Computed values

With PBEsol ΔSCF on r²SCAN+rVV10 geometries, we obtain for a surface Si atom (bonded to 3 Si, and to S of the adsorbate; 0.4 Å below the adsorbate-free surface's top heavy atom; one of 2 alike) beside intact adsorbed SF4 on unpassivated silicon (100) in the p(2×2) tilted-dimer structure (adsorbed at an areal density of 0.85/nm²) (remark: its lab check passed, but had no case like this; at best metastable, as a reacted form is lower) a core-level Si 2p3/2 binding energy (from the vacuum level of the adsorbate-free surface, calibrated to one measured line) of 104.32 eV and a core-level Si 2p3/2 binding-energy shift (relative to the substrate's own line) of -0.02 eV.